Computed values

With r²SCAN+rVV10, we obtain for a Br atom (in Br3Hf; bonded to Hf) of reacted HfBr4 (split into Br3Hf (on N) and Br (on Si)) on amorphous Si3N4 with NH2 and NH surface densities of 4.3 and 4.3 nm⁻², respectively (coverage 0.86 per nm²) (remark: one small patch, and a learned potential made the glass; the surface is metastable, as it has a lower form; other products may be lower) an interatomic distance between bonded Br and Hf atoms of 2.54 Å and a z coordinate relative to the highest non-hydrogen atom of the slab without adsorbate of 2.3 Å.

Calculations on a Br atom (in Br3Hf; bonded to Hf, and to Hf of the surface; one of 2 alike) of reacted HfBr4 (split into Br3Hf (on Hf and O) and Br (on Hf)) on OH-terminated m-HfO2(-111) (terminal OH: 2.3 nm⁻², bridging OH: 2.3 nm⁻²) (coverage 0.76 per nm²) with r²SCAN+rVV10 (remark: other products may be lower) yield an interatomic distance between bonded Br and Hf atoms of 2.70 Å, a r(Br_ads–Hf_surf) of 2.84 Å and a z coordinate relative to the highest non-hydrogen atom of the slab without adsorbate of 1.1 Å.

Calculations on a Br atom (bonded to Hf, and to Cu of the surface; one of 2 alike) of intact adsorbed HfBr4 on Cu(111) (clean surface) (coverage 1.14 per nm²) with r²SCAN+rVV10 yield an interatomic distance between bonded Br and Hf atoms of 2.60 Å, a r(Br_ads–Cu_surf) of 2.61 Å and a z coordinate relative to the highest non-hydrogen atom of the slab without adsorbate of 2.7 Å.

With r²SCAN+rVV10, we obtain for a Br atom (bonded to Hf, and to Mo of the surface; one of 2 alike) of intact adsorbed HfBr4 on Mo(110) (clean surface) (coverage 0.89 per nm²) (remark: partly dissociated, with a bond stretched by over 18%) an interatomic distance between bonded Br and Hf atoms of 2.60 Å, a r(Br_ads–Mo_surf) of 2.76 Å and a z coordinate relative to the highest non-hydrogen atom of the slab without adsorbate of 2.9 Å.